When wurtzite ZnO:Ce with 4.17% cation-site substitution and 4.17% of cation sites vacant for charge compensation (fully relaxed, single Zn44Ce2O48 SQS, single domain) is calculated with r2SCAN+rVV10, the clamped-ion piezoelectric constant e33 is -0.67 C/m², the internal-strain part of the piezoelectric constant e33 is 1.82 C/m² and the clamped-ion elastic constant C33 is 311 GPa.
We ran r2SCAN+rVV10 on Al/F co-substituted polar orthorhombic Hf0.5Zr0.5O2, Al at 6.25% of the cation sublattice and F at 3.12% of the anion sublattice (no applied stress, random alloy modelled by one Hf15Zr15Al2O62F2 SQS, single-domain, axis convention: 1 the longest axis, 3 parallel to P on the fluorite-referenced branch) and found that its clamped-ion piezoelectric constant e33 is 0.56 C/m², its internal-strain part of the piezoelectric constant e33 is -2.08 C/m² and its clamped-ion elastic constant C33 is 438 GPa.
When polar orthorhombic (Pca21) Hf0.25Zr0.75O2 with Ga on 12.5% of the cation sites and compensating vacancies on 3.12% of the O sites (no applied stress, random alloy modelled by one Zr21Hf7Ga4O62 SQS, single-domain, axis convention: 1 the longest axis, 3 parallel to P on the fluorite-referenced branch) is calculated with r2SCAN+rVV10 (remark: the polar phase is strongly distorted), the clamped-ion piezoelectric constant e33 is 0.44 C/m², the internal-strain part of the piezoelectric constant e33 is -1.86 C/m² and the clamped-ion elastic constant C33 is 432 GPa.